SevenNet-l3i5 (machine-learned potential) predicts that Ti3Ta4 in P6/mmm, No. 191 has a lowest optical phonon frequency at Γ (imaginary shown as negative) of 61.18 1/cm.

GGA-PBEsol gives CdPd7 in Fm-3m, No. 225 (-1.2% strain applied along the [110] axis) a lowest optical phonon frequency at Γ (imaginary shown as negative) of 94.99 1/cm.

r²SCAN gives rhombohedral perovskite AlBiO3 a lowest optical phonon frequency at Γ (imaginary shown as negative) of 76.37 1/cm, a mean κ_lat (T = 300 K) of 4.701 W/m·K, a 300 K lattice thermal conductivity (LTC) transverse to the c axis of 4.576 W/m·K, a c-axis lattice thermal conductivity at room temperature of 4.949 W/m·K and a direction-averaged lattice contribution to the thermal conductivity at room temperature with every element isotopically pure of 4.702 W/m·K.

GGA-PBEsol predicts that LiKGeF6 in P312, No. 149 has a lowest optical phonon frequency at Γ (imaginary shown as negative) of 87.56 1/cm, a direction-averaged optical dielectric constant of 1.923, a directionally averaged long-wavelength refractive index of 1.387 and an extraordinary minus ordinary refractive index of -0.016.